According to r2SCAN+rVV10, a polar Pca2_1 Hf0.5Zr0.5O2(001) slab between the Ti faces of two TiN(111) electrodes shorted together (8 cation planes thick, ordered alloy, rock-salt TiN strained to fit the film, abrupt single-domain model, polarization counted from cubic fluorite, with W in place of all the outermost cations and 1 O added for each outermost cation at its top interface) (remark: not checked against measurements; sensitive to spin) has a difference between the polarities in the two interfaces' mean electron barrier (polarized up minus down) of 0.38 eV.